## tetragonal Zn2BaSb2 (100) in P4/nmm, 10.1 Å film
HSE06 hybrid DFT results
remark: doubtful: it includes the strain energy of another functional's geometry
E_surf: 0.37 J m⁻²

## cubic BiAgSr2 (110) in Fm-3m, 5.6 Å film
TM results
remark: doubtful: it includes the strain energy of another functional's geometry
E_surf: 0.63 J m⁻²

## geikielite (magnesium titanium trioxide) in R-3, (10-11) facet, 16.7 Å film
r2SCAN+D3(BJ) results
E_surf: 1.81 J m⁻²

## monoclinic GaAg2Sr2 (100) in C2/c, 20.0 Å film
r2SCAN+SOC results
remark: doubtful: it includes the strain energy of another functional's geometry
E_surf: 0.60 J m⁻²

## Mg2Cd3S3Se2 in Imm2, (100) surface, 6.2 Å film
HSE06 hybrid DFT results
E_surf: 0.47 J m⁻²

## tetragonal GaGe2Bi (110) in I-42d, 8.5 Å film
HSE06 hybrid DFT results
remark: doubtful: it includes the strain energy of another functional's geometry
E_surf: 0.65 J m⁻²

## cubic Ir3W (111) in Pm-3m, 8.9 Å film
SOGGA results
E_surf: 2.84 J m⁻²

## monoclinic TaTiO4 (010) in P2/c, 16.9 Å film
DFT (PBEsol) results
E_surf: 1.42 J m⁻²

## tetragonal MoV2O6 (001) in P42/mnm, 16.5 Å film
DFT (PBEsol) results
remark: doubtful
E_surf: 1.37 J m⁻²

## hexagonal AuAgCs2Te2 (11-20) in P-6m2, 7.1 Å film
DFT (PBEsol) results
E_surf: 0.23 J m⁻²

## tetragonal Ru2W (001) in I41/amd, 5.9 Å film
r2SCAN meta-GGA results
E_surf: 3.55 J m⁻²

## Ti2MoAl3 in Cmmm, (100) surface, 8.1 Å film
DFT (PBEsol) results
E_surf: 1.84 J m⁻²

## cubic Ir6Sc2B (111) in Fm-3m, 13.8 Å film
DFT (PBEsol) results
E_surf: 2.71 J m⁻²

## tetragonal CoCr2 (001) in I4/mmm, 11.1 Å film
HSE12 results
remark: doubtful: it includes the strain energy of another functional's geometry
E_surf: 3.89 J m⁻²

## tetragonal RuZr4 (100) in I4/m, 11.7 Å film
DFT (PBEsol) results
E_surf: 2.12 J m⁻²

## tetragonal MoWTa2 (110) in P4/mmm, 4.5 Å film
EAM (force field) results
E_surf: 2.15 J m⁻²